Simulation summary

bare CoSi2(111), ending in a Si-Co-Si trilayer, surface Si atom (bonded to 3 Co and 3 Si, and to Cl of the adsorbate; 0.1 Å below the adsorbate-free surface's top heavy atom; one of 3 alike) beside intact adsorbed BCl3, coverage 0.91 per nm² by r²SCAN+rVV10 (remark: at best metastable, as a reacted form is lower) → bond length Si-Co 2.25 Å, shortest bond length Si-Si 2.57 Å, longest bond length Si-Si 2.58 Å, bond length Si-Cl (to the adsorbate) 2.36 Å